Calculated properties

ωB97X-D3(BJ) gives the transition state of the gas-phase ligand exchange Ni(CH2CHCH2)Cp + SiH2I2 → NiCpI + SiH2ICH2CHCH2 (singlet pathway, elementary step 1 of 2) a r(Si–C) for the bond made in the reaction of 3.18 Å and a Mayer bond index of the Si-C bond that the reaction creates of 0.08.
HSE06-D3(BJ)//r²SCAN+rVV10 with a CCSD(T) cluster correction predicts that the reaction O-SiH2(NEt2)* + NH2 → O-SiH2(NEtCHMe)* + NH3 (hydrogen abstraction by a radical; following O-H* + SiH2(NEt2)2 → O-SiH2(NEt2)* + HNEt2; the grafted Si is bonded to one O of the surface) on α-cristobalite SiO2(101) surface with 4.9 single silanol groups/nm² (in-plane supercell area of 1.63 nm²) (remark: not checked against measurements; depends by tenths of an eV on whether the radical is hydrogen-bonded; depends on whether the radical takes a hydrogen bond) has an energy barrier relative to the adsorbed reactants of 0.68 eV.
DFT (r2SCAN) predicts that an O atom (bonded to 2 In and 2 Zn; 3.84 Å from the defect) (the higher in shift of 2 such) at an O vacancy holding two H (charge +2; as one H on metal and a hydroxyl; the missing O was bonded to 3 In; nearest metals In at 1.9 Å, In at 2.3 Å, In at 2.7 Å, Zn at 3.3 Å and Zn at 3.4 Å) in amorphous In-Zn oxide (In:Zn = 1:1) (remark: not checked against measurements; a learned potential made the glass; includes a lasting rearrangement of the glass; without the cell's charged background, about 0.2 eV higher per unit of positive charge; with the core hole its sign may differ) has an initial-state O 1s core-level binding energy shift relative to the O average in the defect-free film of 0.24 eV and an initial-state contribution to the O 1s binding energy shift, referenced to the same atom with no defect present of 0.04 eV.
r²SCAN+rVV10 predicts that one triplet O2 molecule in amorphous-phase HfO2 (at one cell's bottleneck, in a ring of 4 Hf and 4 O atoms, centred 1.77 Å from the nearest atom of the undisturbed glass, closest contact O to O 2.09 Å, at the transition state) (remark: a learned potential made the glass; the search can miss sites where the gas takes an electron or reacts; for the intact gas, which may also react with the glass; the gas is partly an ion, which semilocal DFT favours; some of the gas's spin passes to the glass; a lower path may be missing) has an overall charge on the molecule by Bader partitioning of -0.73 e, a guest-to-free-molecule spin moment ratio of 0.57, an intramolecular bond length of 1.370 Å, a maximum displacement d_max of any glass atom of 0.80 Å and an E_strain (glass) of 2.39 eV.
DD-PBE0 on HSE06 geometries gives S on N's site next to Zn on Al's site in wurtzite AlN (P63mc) (charge +1, spin 1/2, about Cs symmetry, nucleus: N with 3 Al at 1.85 to 1.89 Å and 1 Zn at 1.91 Å, 3.36 Å from the atom with the most spin, mean of 2 alike) a ¹⁴N isotropic hyperfine coupling constant of 1.01 MHz, an axial part b of the ¹⁴N hyperfine interaction (A∥ = a_iso + 2b) of 2.84 MHz, a ¹⁴N nuclear quadrupole coupling constant of 1.11 MHz and a net spin within the atom's Voronoi cell of 0.051 electrons.
HSE06 on r²SCAN geometries predicts that heavily doped SiGe (F-43m) with 3.12% substitution of Ge by Se ([Se] = 7.3×10²⁰ cm⁻³) (ordered-alloy model without spin-orbit coupling, periodic arrangement of neutral dopant atoms, undoped bulk r2SCAN cell dimensions) (remark: not checked against measurements; its carriers are neither clearly free nor bound) has a doping-induced valence band edge shift (aligned at the host cores) of -0.093 eV, a fraction of spectral weight preserved at the valence band edge of 97 % and a projection of the VBM state onto Se of 1.7 %.
DFT (PBEsol) predicts that a single Zn adatom at a close-packed step of Mo(110) (remark: the same calculation in r2SCAN+rVV10 missed its lab check on metal adatoms) has a ΔE_ads at the bottom of the step, from the free atom (negative for exothermic adsorption) of -2.413 eV.
r²SCAN-D4/SMD//B3LYP-D4 gives the aqueous cleavage of the Mo-O bond of MoO2(OH)-OMoO2OH (a cluster model of MoO3) by acid hydrolysis with H3O⁺ (1 further explicit water, etchant at 1 mol/L, hydrolysis) (remark: this method missed its lab check; includes the metal's uptake of water; the metal may hold too few waters; with so few waters the separated reactants lie too high, so the etchant seems too reactive; forms with a further bridge, which can be much lower, were left out) a reactant-complex free energy at 25 °C, referenced to the free reactants of 20.9 kJ mol⁻¹ and a Gibbs free energy change from the separated reactants to the product complex at 25 °C of 52.8 kJ mol⁻¹.
optB88-vdW//rev-vdW-DF2 gives the reaction SiH2I2* → SiHI2* + H* on Si-terminated tetragonal WSi2(112) precovered with 5.6 I per nm² (1.24 nm² cell) (remark: the same calculation in rev-vdW-DF2 missed its lab check on clean surfaces' barriers; the layer has a lower arrangement that the search missed; the barrier may be too high, as the path starts above the reactants' lowest state; the surface itself rearranges; the layer rearranges into a higher form than its reference, and a lower one may exist; may include a further rebuilding of the surface; a lower path, on which other bonds change too, may exist) a transition-state energy referenced to the vapour-phase reactant of 1.81 eV.
DFT (PBEsol) predicts that polar orthorhombic (Pca21) HfO2 with Ca on 6.25% of the cation sites and Ta on 12.5% of the cation sites (stress-free, Hf26Ta4Ca2O64 SQS supercell, one configuration) (remark: not checked against measurements) has an ε∞ (mean) of 5.21.
DFT (r2SCAN) predicts that Cu diffusion via vacancies in ScAl (Pm-3m) (Sc-site substitutional–vacancy pair, vacancy also on the Sc site) (remark: not checked against measurements; may not be converged with the cell's size) has a solute–vacancy binding energy (positive = attractive) of 0.15 eV.
PBEsol at r²SCAN's lattice predicts that La on Ca's site next to interstitial H in CaF2 (Fm-3m) (charge 0, C4v symmetry, local vibrational mode: the highest of 2, mainly a stretch of La-H) has a wave number within the harmonic approximation of 1057 cm-1.
ωB97X-D3(BJ) gives gaseous RhH(CH2CHCH2)(SiCl3)(CO)2 (remark: a species has a lower, rearranged form) a molecular dipole moment of 5.57 D.
ωB97M-V/SMD//B3LYP-D4 gives the aqueous-phase hydrolysis of the Si-C linkage by H3O⁺ in the Si(OH)3-CH3 cluster representing a low-κ organosilicate dielectric (explicit solvation by 6 extra waters, 1 molar etchant, dissociative channel) (remark: this method missed its lab check; no saddle was found, so a constrained structure stands in for it; probably too high, as the hydronium must stay beside the bond) a free energy of TS3 with respect to the isolated reactants at 25 °C for Si–O bond formation with 3 hydrogen transfers of 143.0 kJ mol⁻¹.
r²SCAN ΔSCF predicts that the nearest metal to an H on metal at an O vacancy holding one H (charge +1) in a-Ga-Zn-O (cation ratio Ga:Zn = 1:2) (remark: not checked against measurements; a learned potential made the glass; without the cell's charged background, about 0.2 eV higher per unit of positive charge; some sites include a lasting rearrangement of the glass) has a lowest shift in Zn 2p core-electron binding energy (ΔCEBE) among 5 zinc sites, measured from the zinc mean in the defect-free film of -0.03 eV and a shift in Zn 2p core-electron binding energy (ΔCEBE) from the Zn average of the film without defects, maximum of 5 zinc sites of 0.52 eV.
optB88-vdW//rev-vdW-DF2 predicts that the reaction Al(CH3CH(CH2)CH3)2(Me-amd)* → Al(CH3CH(CH2)CH3)2* + Me-amd* on Al/Cu-terminated η2-CuAl(001) (axes b < c < a) (Me-amd: N,N'-dimethylacetamidinate) (remark: the same calculation in rev-vdW-DF2 missed its lab check; no saddle, as the path falls straight to the products) has an E_max(proposed path) − E(adsorbed reactant) of 0.04 eV and an E_max(proposed path) − E(gas-phase reactant) of -2.23 eV.
r²SCAN ΔSCF gives a Zn atom (with a share of the trapped electrons; neighbours O at 1.94, 2.01 and 2.22 Å; nearest metal Zn at 2.32 Å; 2.02 Å from the defect) at an O vacancy holding one H (charge -1; as H on metal; the missing O was bonded to 5 Zn; nearest metals Zn at 2.0 Å, Zn at 2.0 Å, Zn at 2.2 Å, Zn at 2.4 Å and Zn at 2.5 Å) in a-Ga-Zn-O (cation ratio Ga:Zn = 1:5) (remark: not checked against measurements; a learned potential made the glass; it may ionize in a larger cell; metals trap two of the electrons, and in HSE06 such forms are almost never as stable as charge +1; without the cell's charged background, about 0.2 eV higher per unit of positive charge) a Zn 2p core-level shift (CLS) from the mean Zn binding energy in the pristine film of -0.53 eV.
PBEsol + Landauer transport gives F at the Σ3 symmetric tilt GB (coherent twin, plane (112), axis [1-10]) in bcc W (on W sites, solute coverage 8.13 atoms/nm²) (remark: the same calculation in r2SCAN missed its lab check on pure metals' clean boundaries; the solute changed the boundary's structure; may not be converged) a RA_doped − RA_clean of 1.13 fΩ m², an area-specific resistance of 2.10 fΩ m², a mean electron reflection probability of 65.9 % and a Landauer conductance per unit cross-sectional area of 0.3143 ×10¹⁵ S/m².
DFT (r2SCAN) predicts that TaAl3 (I4/mmm) (D0₂₂ type, tensile loading along [100] superimposed on 8 GPa hydrostatic pressure held fixed, remaining stresses relaxed, stress and strain referred to the pressurized reference state) has a lowest phonon frequency at 10% tensile strain (small-supercell wavevectors, translational modes excluded, negative if imaginary) of 2.35 THz and a lowest phonon frequency at 12.5% tensile strain (small-supercell wavevectors, translational modes excluded, negative if imaginary) of 1.45 THz.
r²SCAN with a full core hole predicts that an O atom (neighbours Zn at 1.92 Å (which has 4 O), Zn at 2.07 Å (5 O), In at 2.08 Å (5 O)) in a-In-Zn-O (cation ratio In:Zn = 5:1) (quenched sample no. 7, free of defects, convolved with a 1 eV broadening function, energies calibrated on the observed peak of ZnO) (remark: such values missed their lab check; a learned potential made the glass) has an O K-edge XANES onset energy at σ = 0.25 Mb of 531.23 eV, a spectral centroid Ec of the oxygen K-edge absorption in the range 528 to 548 eV of 538.17 eV and a X-ray energy at which the O K-edge absorption has its only peak of 534.5 eV.
DFT (r2SCAN) predicts that a Ga atom (bonded to 4 O; 3.72 Å from the defect) at interstitial H (charge -1; as a hydroxyl; nearest metals Ga at 2.3 Å, Ga at 2.3 Å, Ga at 2.7 Å, In at 2.8 Å and In at 2.9 Å) in a-In–Ga–Zn–O with cation ratio In:Ga:Zn = 2:3:1 (remark: such values missed their lab check; a learned potential made the glass; metals trap two of the electrons, and in HSE06 such forms are almost never as stable as charge +1) has a ⁷¹Ga NMR quadrupolar coupling parameter C_Q of 18.9 MHz and a quadrupole asymmetry parameter η of 0.83.
RPBE//r²SCAN+rVV10 gives the etch step *ReF4 + *F → ReF5(g) (the Re is an adatom, and takes F from the terrace) on Re(0001) whose terrace holds 3.8 F atoms per nm² (surface area of 1.05 nm² per cell) (remark: not checked against measurements; the open-shell product is less sure) an overall activation energy with desorption included, taken as the largest climb from any state to a later one of 2.32 eV.
r²SCAN on r²SCAN+rVV10 geometries predicts that a C atom (in CO; bonded to O, and to Si and Ge of the surface) of reacted CO (inserted into a surface Ge-Si bond) on Si0.5Ge0.5(100) surface with OH bound to the Si atom and H to the Ge atom of each dimer, on alternating sides of the row (adsorbed at a surface density of 0.82 × 10¹⁴ per cm²) (remark: one random arrangement of the alloy; other products may be lower; less sure, as electrons probably drifted into a level that the hole pulls down) has a final-state Bader charge of C, including the core-hole charge of -0.46 e and an adsorbate's uptake of Bader electrons in response to core ionisation (overstates the charge transfer) of 0.91.
r²SCAN+rVV10 gives the etch step (*Si)GeF3 → *SiF + GeF2(g) (GeF2 leaving; once the site has reacted with 2 F2; Ge in place of the reacting Si atom) on Si(100)(2×1)-F, one F atop each dimer atom (surface area of 1.18 nm² per cell) (remark: this method missed its lab check on desorption) a ΔE to the separated products of 0.63 eV.